Relaxed structures from a DFT study of the reaction SiH2I2* → SiHI2* + H* on Si-terminated tetragonal MoSi2(112) precovered with 9.7 CO per nm²

They can include metastable forms and reference structures, such as a clean host or a free molecule. Learned potentials proposed many of the starting structures, and made any amorphous part.

A slab (C12Mo24O12Si60), relaxed in rev-vdW-DF2 with the first 48 atoms held:
108
Lattice="12.8556 0 0 -3.222 9.6417 0 0 0 27.5" pbc="T T F"
Si 3.178 3.18 6
Si 9.606 3.18 6
Si -0.039 6.394 6
Si 6.389 6.394 6
Si 3.172 9.608 6
Si 9.6 9.608 6
Si 5.609 2.397 6.673
Si 12.036 2.397 6.673
Si 2.392 5.611 6.673
Si 8.82 5.611 6.673
Si -0.825 8.825 6.673
Si 5.603 8.825 6.673
Mo 1.581 1.583 7.321
Mo 8.009 1.583 7.321
Mo 4.793 4.797 7.321
Mo 11.22 4.797 7.321
Mo 1.576 8.011 7.321
Mo 8.004 8.011 7.321
Si 3.982 0.769 7.968
Si 10.41 0.769 7.968
Si 0.765 3.983 7.968
Si 7.193 3.983 7.968
Si 3.977 7.197 7.968
Si 10.404 7.197 7.968
Si 3.196 3.199 8.641
Si 9.624 3.199 8.641
Si -0.02 6.413 8.641
Si 6.407 6.413 8.641
Si 3.191 9.627 8.641
Si 9.619 9.627 8.641
Mo 5.597 2.385 9.289
Mo 12.024 2.385 9.289
Mo 2.38 5.599 9.289
Mo 8.808 5.599 9.289
Mo -0.836 8.813 9.289
Mo 5.591 8.813 9.289
Si 1.57 1.571 9.937
Si 7.997 1.571 9.937
Si 4.781 4.785 9.937
Si 11.209 4.785 9.937
Si 1.564 7.999 9.937
Si 7.992 7.999 9.937
Si 4 0.787 10.609
Si 10.428 0.787 10.609
Si 0.784 4.001 10.609
Si 7.212 4.001 10.609
Si 3.995 7.215 10.609
Si 10.423 7.215 10.609
Mo 9.64 9.595 11.213
Mo 3.191 3.197 11.288
Mo 9.616 3.156 11.284
Mo 6.372 6.441 11.28
Mo -0.041 6.455 11.305
Mo 3.192 9.609 11.363
Si 8.934 5.49 11.835
Si 2.38 5.593 11.826
Si 5.559 2.424 11.937
Si 12.042 2.371 11.896
Si 5.582 8.827 11.933
Si -0.882 8.853 11.957
Si 7.972 8.162 12.34
Si 7.973 1.638 12.644
Si 4.793 4.828 12.576
Si 1.557 8.031 12.599
Si 1.48 1.524 12.835
Si 11.158 4.657 12.855
Mo 10.521 0.744 13.149
Mo 0.783 4.063 13.128
Mo 7.14 4.074 13.105
Mo 4.029 0.791 13.323
Mo 10.397 7.201 13.301
Mo 4.011 7.206 13.452
Si -0.035 6.338 13.824
Si 7.859 6.342 13.797
Si 3.1 9.558 13.936
Si 3.058 3.127 14.062
Si 9.371 3.35 14.14
Si 9.206 9.213 14.171
C 8.886 1.51 14.33
Si 2.389 5.496 14.333
Si -0.542 2.413 14.517
Si 5.722 2.607 14.538
Si 6.214 8.312 14.544
Si -0.894 8.987 14.638
C 0.635 0.948 14.755
Si 5.71 5.628 14.831
O 9.39 0.509 15.078
C 10.327 6.433 15.153
C 4.116 0.715 15.327
C 4.34 3.552 15.352
C 0.112 7.567 15.405
C 3.624 7.66 15.361
C 6.684 1.201 15.52
O 1.589 0.514 15.681
O 4.729 4.722 15.943
C 8.561 8.898 16.001
C 6.299 7.114 16.123
C 11.697 2.952 16.192
O 10.285 6.041 16.247
C 2.14 5.237 16.281
O 4.208 0.641 16.488
O 0.507 7.216 16.492
O 3.439 7.818 16.502
O 7.13 1.038 16.606
O 8.496 9.058 17.134
O 11.406 3.271 17.259
O 1.971 4.808 17.321
O 6.555 7.055 17.282
